First-principles data

initially bare hexagonal La<sub>2</sub>O<sub>3</sub>(0001) after adsorption of 5.8 HBr per nm², A = 1.20 nm² per surface cell; rev-vdW-DF2//r²SCAN+rVV10 (remark: a rebuilt layer, which a real surface needn't reach); ΔE<sub>vac</sub> vs. the unmodified surface (referenced to the potential deep in the slab): 1.44 eV
zinc blende Zn<sub>0.67</sub>Mg<sub>0.33</sub>O with Se on 8.33% of the anion sites, fully relaxed Zn<sub>32</sub>Mg<sub>16</sub>O<sub>44</sub>Se<sub>4</sub> supercell, one special quasi-random structure; r2SCAN meta-GGA (remark: not checked against measurements); total energy relative to the wurtzite structure: 26.7 meV per formula unit
cubic rocksalt (B1) AlN with strontium and zirconium substituting 8.33% and 8.33% of the cations, respectively, fully relaxed Al<sub>40</sub>Sr<sub>4</sub>Zr<sub>4</sub>N<sub>48</sub> supercell, one special quasi-random structure; r²SCAN+rVV10; effective coordination number of aluminum: 5.2; mean bond length around Al: 2.029 angstrom; effective coordination number of zirconium: 5.7; mean bond length around Zr: 2.172 angstrom; effective coordination number of strontium: 5.9; mean bond length around Sr: 2.380 angstrom
CH2CO adsorbed on Si-terminated MnP-type RhSi(011) (axes b < a < c) precovered with 15.2 Si per nm², 1.58 nm² cell; rev-vdW-DF2 (remark: this method missed its lab check on clean surfaces); E<sub>ad</sub> (negative = bound): -1.92 eV; adsorption energy difference from the bare surface (positive if weaker): -0.23 eV
bare (111)-oriented copper surface, C atom (bonded to 2 H and 2 C; one of 2 alike) of intact adsorbed trimethyl(pyrrolidino)silane, surface coverage 0.67 nm⁻²; PBEsol ΔSCF on r²SCAN+rVV10 geometries (remark: not checked against measurements); core-level C 1s binding-energy shift (relative to C bonded to 2 H and 2 C in gaseous SiMe3(NC4H8), after adding the adsorbate-free surface's work function): -0.87 eV
HfZrO<sub>4</sub> (Pc), Al atom occupying a Zr lattice site complexed with a F atom occupying an O lattice site, polar orthorhombic phase, Hf and Zr in alternate (001) planes, charge -1, spin 1/2, on the O site with 1 Hf and 2 Zr at a mean 2.11 Å, about C1 symmetry, nucleus: Zr with 6 O at 2.08 to 2.44 Å and 1 F at 2.47 Å, with the most spin; PBEsol on HSE06 geometries (remark: not checked against measurements); ⁹¹Zr nuclear quadrupole coupling constant (NQCC): -31.1 MHz
first TS of aqueous Si–N scission in the silicon nitride cluster model Si(NHSiH<sub>3</sub>)(NH<sub>2</sub>)<sub>2</sub>–NHSiH<sub>3</sub> by H<sub>3</sub>PO<sub>4</sub> with H<sub>3</sub>O⁺, 3 further explicit waters, etchant at 1 mol/L, its parts already together, associative path; at this point: Si-O forms; ωB97M-V/SMD//B3LYP-D4; Wiberg bond index (WBI) for the Si-N bond to the departing group: 0.90; net atomic charge of the silicon centre from intrinsic atomic orbitals: 1.76 e; IAO atomic charge on the departing N atom: -1.15 e; Wiberg bond order of the Si–O bond being formed: 0.18
w-AlN, N interstitial, overall spin moment 2 μB when the defect charge is +1, 1 μB when it is 0; HSE06 hybrid DFT (remark: such barriers missed their lab check, and real ones can be far lower); nonradiative electron capture barrier in the Marcus approximation, charge state +1 before capture: 0.88 eV; classical barrier for hole capture at charge state 0 (configuration-coordinate diagram): 0.22 eV; Marcus-theory energy barrier to hole capture, initial charge 0: 0.18 eV